DFT results

PaON [#62] by HSE06 → computed direct gap E<sub>g</sub>^dir 3.38 eV
Mg<sub>6</sub>AsPN<sub>2</sub> [#155] by HSE06 → computed direct gap E<sub>g</sub>^dir 2.34 eV, computed E<sub>gap</sub> with SO coupling 2.32 eV